Q: What does r2SCAN give for SnGeSi2 [I-42d] (temperature: 300)?
A: The LTC in the direction of easiest heat flow at 300 K from the phonon Boltzmann equation at the r2SCAN level is 57.12 W/(m·K), the mean κ_lat at 300 K with no phonon–isotope scattering (r2SCAN phonon BTE) is 70.71 W/(m·K), the four-phonon (4ph) share of scattering among the phonons responsible for heat transport at 300 K from the Peierls–Boltzmann equation in r2SCAN is 10.1 %, the r2SCAN BTE mean free path Λ50 at 50% thermal conductivity accumulation at 300 K is 664.8 nm, the BTE-calculated LTC along the a axis at 300 K using r2SCAN is 57.12 W/(m·K) and the κph(300 K) parallel to b from the Peierls–Boltzmann equation at the r²SCAN level is 57.12 W/(m·K).

Q: What does r2SCAN give for InGaAl8Bi2Sb8 [P3m1] (temperature: 300)?
A: The LTC in the direction of easiest heat flow at 300 K from the phonon Boltzmann equation at the r2SCAN level is 20.99 W/(m·K), the mean κ_lat at 300 K with no phonon–isotope scattering (r2SCAN phonon BTE) is 16.86 W/(m·K), the four-phonon (4ph) share of scattering among the phonons responsible for heat transport at 300 K from the Peierls–Boltzmann equation in r2SCAN is 20.8 %, the r2SCAN BTE mean free path Λ50 at 50% thermal conductivity accumulation at 300 K is 134.3 nm, the BTE-calculated LTC along the a axis at 300 K using r2SCAN is 20.99 W/(m·K) and the κph(300 K) parallel to b from the Peierls–Boltzmann equation at the r²SCAN level is 20.99 W/(m·K).

Q: What does r2SCAN give for GaAl3O6 [Cm] (temperature: 300, grain: 20)?
A: The LTC in the direction of easiest heat flow at 300 K from the phonon Boltzmann equation at the r2SCAN level is 29.16 W/(m·K), the mean κ_lat at 300 K with no phonon–isotope scattering (r2SCAN phonon BTE) is 22.02 W/(m·K), the four-phonon (4ph) share of scattering among the phonons responsible for heat transport at 300 K from the Peierls–Boltzmann equation in r2SCAN is 3.2 %, the r2SCAN BTE mean free path Λ50 at 50% thermal conductivity accumulation at 300 K is 66.8 nm, the BTE-calculated LTC along the a axis at 300 K using r2SCAN is 16.13 W/(m·K) and the κph(300 K) parallel to b from the Peierls–Boltzmann equation at the r²SCAN level is 29.16 W/(m·K).

Task: estimate the r2SCAN result for sulvanite-type Cu3VTe4 (temperature: 300).
Answer: LTC in the direction of easiest heat flow at 300 K from the phonon Boltzmann equation at the r2SCAN level 6.39 W/(m·K), mean κ_lat at 300 K with no phonon–isotope scattering (r2SCAN phonon BTE) 6.53 W/(m·K), four-phonon (4ph) share of scattering among the phonons responsible for heat transport at 300 K from the Peierls–Boltzmann equation in r2SCAN 12.2 %, r2SCAN BTE mean free path Λ50 at 50% thermal conductivity accumulation at 300 K 98.7 nm, BTE-calculated LTC along the a axis at 300 K using r2SCAN 6.39 W/(m·K) and κph(300 K) parallel to b from the Peierls–Boltzmann equation at the r²SCAN level 6.39 W/(m·K)

Q: What does r2SCAN+rVV10 give for K2InGaSn4 [P212121]?
A: The LTC in the direction of easiest heat flow at 300 K from the phonon Boltzmann equation at the r2SCAN level is 1.19 W/(m·K).

Task: estimate the r2SCAN result for MgTiNi2Bi2 [I-42d] (temperature: 300).
Answer: LTC in the direction of easiest heat flow at 300 K from the phonon Boltzmann equation at the r2SCAN level 6.98 W/(m·K), mean κ_lat at 300 K with no phonon–isotope scattering (r2SCAN phonon BTE) 6.90 W/(m·K), four-phonon (4ph) share of scattering among the phonons responsible for heat transport at 300 K from the Peierls–Boltzmann equation in r2SCAN 5.0 %, r2SCAN BTE mean free path Λ50 at 50% thermal conductivity accumulation at 300 K 61.7 nm, BTE-calculated LTC along the a axis at 300 K using r2SCAN 6.98 W/(m·K) and κph(300 K) parallel to b from the Peierls–Boltzmann equation at the r²SCAN level 6.98 W/(m·K)

Q: What does r2SCAN give for Mg2Be4CO4 [I4/mmm] (temperature: 300)?
A: The LTC in the direction of easiest heat flow at 300 K from the phonon Boltzmann equation at the r2SCAN level is 36.29 W/(m·K), the mean κ_lat at 300 K with no phonon–isotope scattering (r2SCAN phonon BTE) is 28.78 W/(m·K), the four-phonon (4ph) share of scattering among the phonons responsible for heat transport at 300 K from the Peierls–Boltzmann equation in r2SCAN is 7.4 %, the r2SCAN BTE mean free path Λ50 at 50% thermal conductivity accumulation at 300 K is 38.3 nm, the BTE-calculated LTC along the a axis at 300 K using r2SCAN is 36.29 W/(m·K) and the κph(300 K) parallel to b from the Peierls–Boltzmann equation at the r²SCAN level is 36.29 W/(m·K).

Task: estimate the r2SCAN+rVV10 result for CsKIn2Sb8 [C2].
Answer: LTC in the direction of easiest heat flow at 300 K from the phonon Boltzmann equation at the r2SCAN level 1.23 W/(m·K)